Task: estimate the GFN1-xTB (tight binding) result for wurtzite SiGe in P6₃mc, No. 186 ((112̄0) biaxial strain, ε∥ = +2.4%, ε⊥ = 0).
Answer: strain energy 13.84 meV/atom and mean in-plane stress (negative in compression) 3.702 GPa

Task: estimate the DFT (PBEsol) result for Mg₂ZrO₄ in Imma, No. 74 (uniaxial strain ε = +1% along [010]).
Answer: calculated band gap Eg 3.9 eV